Calculated properties

the reaction Rh(Me-amd)(CO)2* + O* → Rh(CO)2* + CH3NC(CH3)(O)NCH3* on Rh(111) precovered with 10.2 O per nm² (1.57 nm² cell, Me-amd: N,N'-dimethylacetamidinate) was studied in rev-vdW-DF2 (remark: this method missed its lab check on clean surfaces' barriers; the barrier may be too high, as the path starts above the reactants' lowest state; DFT didn't follow the whole path), where its activation energy Ea (reference: reactants adsorbed separately) equals 4.61 eV. the reaction of adsorbed IrCl(CO)₃ with adsorbed O to give adsorbed IrCl(CO)₂ and adsorbed CO₂ on Ir(111) pre-covered with 7.8 O atoms per nm² (1.03 nm² of surface per periodic cell) was studied in optB88-vdW//rev-vdW-DF2 (remark: the same calculation in rev-vdW-DF2 missed its lab check on clean surfaces' barriers; the barrier may be too high, as the path starts above the reactants' lowest state; the layer rearranges into a higher form than its reference, and a lower one may exist; the barrier may be too low, as DFT didn't follow the whole path; a lower path may have been missed; DFT didn't follow the whole path), where its activation energy Ea (reference: reactants adsorbed separately) equals 1.11 eV. Within optB88-vdW//rev-vdW-DF2, the reaction of adsorbed BH₃ with adsorbed Cl to give adsorbed BH₂ and adsorbed HCl on Ru(0001) pre-covered with 5.9 Cl atoms per nm² (1.02 nm² of surface per periodic cell) (remark: the same calculation in rev-vdW-DF2 missed its lab check on clean surfaces' barriers) is found to have an activation energy Ea (reference: reactants adsorbed separately) of 1.81 eV and a reverse activation barrier from the separately adsorbed products of 1.10 eV. Within r2SCAN+rVV10//rev-vdW-DF2, the reaction Mo(acac)3* + O* → Mo(CH3C(O)CC(CH3)O)(acac)2* + OH* on Mo(110) precovered with 6.8 O per nm² (1.75 nm² cell, acac: acetylacetonate) (remark: the same calculation in rev-vdW-DF2 missed its lab check on clean surfaces' barriers; close to its periodic image, so may depend on the cell's size) is found to have an activation energy Ea (reference: reactants adsorbed separately) of 2.30 eV. the reaction Al(CH3CH(CH2)CH3)3Cl* + ZrCl3* → Al(CH3CH(CH2)CH3)2Cl* + Zr(CH3CH(CH2)CH3)Cl3* on Al-terminated D023-ZrAl3(110) was studied in optB88-vdW//rev-vdW-DF2 (remark: the same calculation in rev-vdW-DF2 missed its lab check), where its activation energy Ea (reference: reactants adsorbed separately) equals 0.64 eV. Within r2SCAN+rVV10//rev-vdW-DF2, the reaction MoOCl4* + H* → MoOCl3* + HCl* on Mo/Si-terminated tetragonal MoSi2(110) (remark: the same calculation in rev-vdW-DF2 missed its lab check) is found to have an activation energy Ea (reference: reactants adsorbed separately) of 1.33 eV.